Computed values

cubic WFe$_{4}$Ni in F$\bar{4}$3m by r2SCAN => shortest Fe–Fe distance 2.33 Å, shortest Fe–Ni distance 2.73 Å, shortest W–Fe distance 2.73 Å
orthorhombic Cs$_{4}$RbNp$_{3}$O$_{12}$ in Immm by r2SCAN => shortest Np–O distance 1.84 Å, shortest Rb–O distance 2.65 Å, shortest Cs–O distance 3.20 Å
orthorhombic Cs$_{4}$As$_{3}$ in Cmcm by r2SCAN+rVV10 => shortest As–As distance 2.41 Å, shortest Cs–As distance 3.68 Å
BaSrCd2F8 in I-4 by r2SCAN => shortest Cd–F distance 2.22 Å, shortest Sr–F distance 2.50 Å, shortest Ba–F distance 2.60 Å
YNiP in P-6m2 by r2SCAN => shortest Ni–P distance 2.23 Å, shortest Y–Ni distance 2.93 Å, shortest Y–P distance 2.94 Å
K4CePa3O12 in Im-3m by r2SCAN => shortest Pa–O distance 2.12 Å, shortest Ce–O distance 2.24 Å, shortest K–O distance 3.08 Å
orthorhombic Zr$_{4}$RhPt in Cmmm by r2SCAN => shortest Zr–Pt distance 2.87 Å, shortest Zr–Rh distance 2.87 Å
Fe4Al2C in I41/amd by r2SCAN => shortest Fe–C distance 1.92 Å, shortest Fe–Al distance 2.57 Å
orthorhombic Y$_{5}$HfZn$_{6}$ in Immm by r2SCAN => shortest Hf–Zn distance 2.86 Å, shortest Y–Zn distance 2.97 Å
CsMnBr3 in R-3m by r2SCAN+U+rVV10 => shortest Mn–Br distance 2.67 Å, shortest Cs–Br distance 3.80 Å
tetragonal Sc$_{2}$MgPt$_{9}$ in P4/mmm by r2SCAN => shortest Mg–Pt distance 2.78 Å, shortest Pt–Pt distance 2.78 Å, shortest Sc–Pt distance 2.80 Å
monoclinic NaTlFe$_{2}$Cl$_{8}$ in C2/m by r2SCAN+U+rVV10 => shortest Fe–Cl distance 2.19 Å, shortest Na–Cl distance 2.72 Å, shortest Tl–Cl distance 3.19 Å
C12H36AlCl3O6S6 in R-3 by r2SCAN+rVV10 => shortest H–C distance 1.09 Å, shortest O–S distance 1.55 Å, shortest Al–O distance 1.89 Å, shortest H–Cl distance 2.49 Å
monoclinic Np(HF$_{2}$)F$_{4}$ in C2/m by r2SCAN+rVV10 => shortest H–F distance 1.14 Å, shortest Np–F distance 2.00 Å
monoclinic Sr$_{2}$MnNpS$_{6}$ in P2$_{1}$/c by r2SCAN => shortest Mn–S distance 2.45 Å, shortest Np–S distance 2.56 Å, shortest Sr–S distance 3.00 Å
rhombohedral BiMg$_{2}$GaO$_{6}$ in R3 by r2SCAN => shortest Ga–O distance 1.94 Å, shortest Mg–O distance 2.03 Å, shortest Bi–O distance 2.07 Å
trigonal TlNiAlF$_{6}$ in P312 by r2SCAN+U => shortest Al–F distance 1.82 Å, shortest Ni–F distance 2.01 Å, shortest Tl–F distance 2.79 Å
tetragonal ZrTiPd$_{14}$ in P4/mmm by r2SCAN => shortest Ti–Pd distance 2.74 Å, shortest Pd–Pd distance 2.75 Å, shortest Zr–Pd distance 2.77 Å
CrFeAl in I4mm by r2SCAN => shortest Cr–Fe distance 2.49 Å, shortest Fe–Al distance 2.50 Å
orthorhombic Ca$_{2}$BeP$_{2}$ in Cmc2$_{1}$ by r2SCAN => shortest Be–P distance 2.13 Å, shortest Ca–P distance 2.87 Å
Mg2NbIr5B2 in P4/mbm by r2SCAN => shortest Ir–B distance 2.17 Å, shortest Nb–Ir distance 2.67 Å, shortest Mg–B distance 2.73 Å
triclinic C$_{14}$H$_{15}$N$_{5}$O in P$\bar{1}$ by r2SCAN+rVV10 => shortest H–N distance 1.02 Å, shortest C–H distance 1.08 Å, shortest C–O distance 1.23 Å, shortest C–N distance 1.29 Å, shortest C–C distance 1.37 Å
tetragonal Ba$_{3}$Mg in P4/mmm by r2SCAN => shortest Ba–Mg distance 3.77 Å, shortest Ba–Ba distance 4.19 Å
Cs2PbF6 in P-3m1 by r2SCAN => shortest Pb–F distance 2.08 Å, shortest Cs–F distance 3.09 Å
cubic Cs$_{3}$SbS$_{3}$ in P2$_{1}$3 by r2SCAN+rVV10 => shortest Sb–S distance 2.43 Å, shortest Cs–S distance 3.41 Å
CaPd3Pt2 in P6/mmm by r2SCAN => shortest Pd–Pd distance 2.66 Å, shortest Pd–Pt distance 2.68 Å, shortest Ca–Pt distance 3.08 Å
Y6InS4 in Cmcm by r2SCAN => shortest Y–S distance 2.71 Å, shortest Y–In distance 3.09 Å
tetragonal Rb$_{2}$CuPdF$_{6}$ in I4/mmm by r2SCAN+U => shortest Cu–F distance 1.93 Å, shortest Pd–F distance 2.13 Å, shortest Rb–F distance 2.91 Å
Rb3SnS3 in C2/m by r2SCAN+rVV10 => shortest Sn–S distance 2.40 Å, shortest Rb–S distance 3.22 Å
orthorhombic Y$_{5}$BiSb$_{4}$ in Immm by r2SCAN+rVV10 => shortest Y–Sb distance 3.08 Å, shortest Y–Bi distance 3.10 Å
LaNi2Ge2 in P4/nmm by r2SCAN => shortest Ni–Ge distance 2.41 Å, shortest La–Ni distance 3.20 Å
LiBaNiF6 in Cc by r2SCAN+U => shortest Ni–F distance 1.80 Å, shortest Li–F distance 1.95 Å, shortest Ba–F distance 2.55 Å